First-principles data

Formula	Space group	System	Functional	Remark	Average electron effective mass [mₑ]	observed
monoclinic Gd2O3	C2/m	-	r2SCAN	-	1.86	-
InLaRb2O4	P2/m	-	mBJ	-	0.46	-
SrPdCl6	R-3m	-	PBEsol	doubtful	0.28	-
rutile SnO2	P42/mnm	-2.25% biaxial (100) strain at constant perpendicular cell length	TASK	-	0.28	unstrained SnO2 (P42/mnm): electron mass = 0.3 m_e (density-of-states)
C4HN5	P21/c	-	r2SCAN+D3(BJ)	-	2.52	-
pyrite-type GeN2	Pa-3	-3% strain along [111], no Poisson relaxation	r2SCAN	-	0.53	-
ilmenite-type NbLiO3	-	+0.75% strain applied along the [1-100] axis	PBEsol	doubtful	2.32	-
AgCa2LiCl6	R3	under biaxial strain of +2% in the (0001) plane	rSCAN	-	0.53	-
CuS2C2O6H6	P-1	-	PBEsol+SOC	doubtful	3.64	-
IrBiS	P213	-1.2% uniaxial strain along [001]	r2SCAN	-	0.40	-
Ga2HgO2Se2	P1	-	HSE06	-	0.18	-
ordered TiSi0.5Ge0.5O4	Pmma	-	r2SCAN	-	0.84	-
Al3Ga2InAs6	P3m1	-0.8% strain applied along the [11-20] axis	PBEsol	-	0.06	-
beta-SnS	-	under biaxial strain of +1% in the (010) plane	LMBJ	-	0.27	unstrained SnS (Pnma): electron mass = 0.45 m_e (density-of-states, approximate)
ordered In0.6Al0.4P0.6As0.4	Cm	-	AM05	-	0.08	-
Ba2InGaO5	Cm	+1% biaxial strain in the (001) plane, other dimensions held	mBJ	-	0.44	-
B2CSe	I-42d	fixed B2CS cell	AM05	-	0.30	-
TiBi2CaO6	R3	-	r2SCAN	-	1.63	-
HgMg2Se2Te	Cm	-	WC	-	0.13	-
Sc2GeO5	C2/c	-1% strain applied along the [010] axis	WC	-	1.03	-
SnCaTe2	P4/mmm	-	TASK	-	0.09	-
YGaS3	Pnma	-	r2SCAN	doubtful	1.09	-
ordered PbS0.25Se0.5Te0.25	C2/m	+1.5% biaxial (001) strain at constant perpendicular cell length	r2SCAN	doubtful	0.16	-
Ti2PbSiO6	Fm-3m	8 GPa	PBEsol	doubtful	0.59	-
BaCaScNbO6	R3	-	SOGGA	doubtful	1.52	-
C5H7Br2N5	Pnma	-	r2SCAN+D3(BJ)+SOC	-	2.43	-
Zn2OCl2	Fddd	-	PBEsol	-	0.30	-
C6Al2Cl10N2S4	P-1	6 GPa	r2SCAN+rVV10	-	1.40	-
ZrYSbO6	P-31c	-	LDA	-	0.63	-
Bi2Ba3As4	C2/c	-	r2SCAN	-	0.67	-
GaHg2NaS4	I-42m	-	PBEsol	-	0.12	-
La2NiTiO6	R-3	-	r2SCAN	not the ground state; doubtful	1.23	-